First-principles data

| Compound | System | Functional | Remark | log K value for the reaction at 25 °C |
|---|---|---|---|---|
| aqueous equilibrium [Sb(OH)4]⁻ + C4H6O6 ⇌ [Sb(C4H3O6)(OH)]⁻ + 3 H2O | ligand, in any protonation state: L-tartrate | ωB97M-V/C-PCM//B3LYP-D4 with no outer waters | not checked against measurements, and ωB97M-V/SMD's mean absolute error on binding constants is 8.1 log units | 12.2 |